Computed values

ωB97M-V/C-PCM//B3LYP-D4 predicts that the aqueous cleavage of the Si-O bond of SiF3-OSiH3 (a cluster model of SiO2) by H3PO4 (2 further explicit waters, etchant at 1 mol/L, associative path) (remark: this method missed its lab check) has a Gibbs energy of the fourth intermediate relative to the separated reactants (adduct, 25 °C) of 41.9 kJ/mol, a Gibbs energy of the fifth transition state relative to the separated reactants (Si-O breaks, 25 °C) of 61.3 kJ/mol and a Gibbs energy of the product complex relative to the separated reactants (25 °C) of 39.5 kJ/mol.
PBE0-D3(BJ)/SMD//B3LYP-D4 predicts that the attack of HF₂⁻ on SiF₃-OGa(OH)₂(H₂O) (a cluster representing gallium silicate) that breaks the Si–O bond in water (3 further explicit waters, etchant at 1 mol/L, associative path) (remark: this method missed its lab check; includes the metal's uptake of water; the metal may hold too few waters; forms with a further bridge, which can be much lower, were left out) has a Gibbs energy of the fourth intermediate relative to the separated reactants (adduct, 25 °C) of -10.7 kJ/mol, a Gibbs energy of the fifth transition state relative to the separated reactants (Si-O breaks, 25 °C) of -9.6 kJ/mol and a Gibbs energy of the product complex relative to the separated reactants (25 °C) of -23.4 kJ/mol.